DFT results

When TiSnF6 in R-3 is calculated with r²SCAN (remark: with spin-orbit coupling), the energy above competing phases is 41 meV/atom.
When the lithium niobium molybdenum oxide LiNbMoO$_{6}$ in R3 is calculated with r2SCANh, the volume is 12.5 Å³/atom.
When the sodium copper oxide NaCuO$_{2}$ in C2/m (temperature: 300) is calculated with HSE06, the lattice thermal conductivity along c at 300 K by the Boltzmann equation in HSE06 is 5.15 W/(m K).
We ran r²SCAN on the tantalum chromium germanide TaCrGe in P-62m and found that its density is 11.11 g/cm³, its energy above competing phases is 12 meV/atom, its cohesive energy is 5.32 eV/atom and its states at Fermi level is 0.59 per eV per atom.
We ran r²SCAN on the (010) surface plane of hafnium titanium oxide HfTi$_{2}$O$_{6}$ in Pbcn and found that its surface energy is 1.16 J/m2.
We ran r2SCAN+rVV10 on InNbO$_{2}$F$_{2}$ in Pca2$_{1}$ and found that its density is 4.99 g/cm³, its energy above competing phases is 49 meV/atom and its cohesive energy is 5.47 eV/atom.
When low-pressure Mg$_{3}$BN$_{3}$ is calculated with BSE on r2SCAN, the linear dichroism of the B K edge is 19.10 Mb.
When Nd$_{2}$B$_{5}$C$_{3}$ in Amm2 is calculated with r²SCAN, the volume is 11.5 Å³/atom.